* BeIr4Si2 (Pnma, orthorhombic): r2SCAN volumetric mass density 15.64 g/cc, energy relative to competing phases 60 meV/atom, energy of cohesion 6.57 eV atom⁻¹, N(EF) 0.19 per eV per atom